DFT results

We ran G₀W₀@r²SCAN (without spin-orbit coupling, for such light atoms) on tetragonal CaCrO4 in I41/amd, tetragonal and found that its smallest direct bandgap in single-shot GW (G₀W₀) with spin–orbit effects is 4.67 eV and its computed G0W0+SOC direct–fundamental gap difference is 0.00 eV.
When Sr3OI3Br in P-1 is calculated with G₀W₀@r²SCAN (with r²SCAN's spin-orbit coupling added), the smallest direct bandgap in single-shot GW (G₀W₀) with spin–orbit effects is 5.41 eV and the computed G0W0+SOC direct–fundamental gap difference is 0.00 eV.
We ran G₀W₀@r²SCAN (with r²SCAN's spin-orbit coupling added) on TeO2 in P3121 and found that its smallest direct bandgap in single-shot GW (G₀W₀) with spin–orbit effects is 4.24 eV and its computed G0W0+SOC direct–fundamental gap difference is 0.13 eV.
When zavaritskite (BiOF) is calculated with G₀W₀@r²SCAN (with r²SCAN's spin-orbit coupling added), the smallest direct bandgap in single-shot GW (G₀W₀) with spin–orbit effects is 4.54 eV and the computed G0W0+SOC direct–fundamental gap difference is 0.00 eV.
We ran G₀W₀@r²SCAN (with r²SCAN's spin-orbit coupling added) on trigonal NaSrBiF6 in P-3, trigonal and found that its smallest direct bandgap in single-shot GW (G₀W₀) with spin–orbit effects is 7.72 eV and its computed G0W0+SOC direct–fundamental gap difference is 0.18 eV.
When Te2SO7 in Pmn21 is calculated with G₀W₀@r²SCAN (with r²SCAN's spin-orbit coupling added), the smallest direct bandgap in single-shot GW (G₀W₀) with spin–orbit effects is 5.71 eV and the computed G0W0+SOC direct–fundamental gap difference is 0.13 eV.
When triclinic Li4Ga2Si2O9 in P1, triclinic is calculated with G₀W₀@r²SCAN (with r²SCAN's spin-orbit coupling added), the smallest direct bandgap in single-shot GW (G₀W₀) with spin–orbit effects is 7.66 eV and the computed G0W0+SOC direct–fundamental gap difference is 0.25 eV.
We ran G₀W₀@r²SCAN (with r²SCAN's spin-orbit coupling added) on SrGaGeH in P3m1 and found that its smallest direct bandgap in single-shot GW (G₀W₀) with spin–orbit effects is 1.45 eV and its computed G0W0+SOC direct–fundamental gap difference is 0.21 eV.
When rhombohedral CsPbF3 is calculated with G₀W₀@r²SCAN (with r²SCAN's spin-orbit coupling added), the smallest direct bandgap in single-shot GW (G₀W₀) with spin–orbit effects is 5.31 eV and the computed G0W0+SOC direct–fundamental gap difference is 0.00 eV.
We ran G₀W₀@r²SCAN (with r²SCAN's spin-orbit coupling added) on CsTl3(TeO3)2 in P21 and found that its smallest direct bandgap in single-shot GW (G₀W₀) with spin–orbit effects is 4.16 eV and its computed G0W0+SOC direct–fundamental gap difference is 0.00 eV.
We ran G₀W₀@r²SCAN (with r²SCAN's spin-orbit coupling added) on CsCl-type TlBr in Pm-3m and found that its smallest direct bandgap in single-shot GW (G₀W₀) with spin–orbit effects is 3.05 eV and its computed G0W0+SOC direct–fundamental gap difference is 0.41 eV.
We ran G₀W₀@r²SCAN (with r²SCAN's spin-orbit coupling added) on tetragonal MgSnP2 in I-42d, tetragonal and found that its smallest direct bandgap in single-shot GW (G₀W₀) with spin–orbit effects is 2.38 eV and its computed G0W0+SOC direct–fundamental gap difference is 0.00 eV.
When monoclinic BaAu2(SO4)4 in C2/m, monoclinic is calculated with G₀W₀@r²SCAN (with r²SCAN's spin-orbit coupling added), the smallest direct bandgap in single-shot GW (G₀W₀) with spin–orbit effects is 4.69 eV and the computed G0W0+SOC direct–fundamental gap difference is 0.01 eV.
When rhombohedral Bi2ScInO6 in R3, rhombohedral is calculated with G₀W₀@r²SCAN (with r²SCAN's spin-orbit coupling added), the smallest direct bandgap in single-shot GW (G₀W₀) with spin–orbit effects is 4.29 eV and the computed G0W0+SOC direct–fundamental gap difference is 0.26 eV.
When CaBrCl in Pmn21 is calculated with G₀W₀@r²SCAN (with r²SCAN's spin-orbit coupling added), the smallest direct bandgap in single-shot GW (G₀W₀) with spin–orbit effects is 6.81 eV and the computed G0W0+SOC direct–fundamental gap difference is 0.00 eV.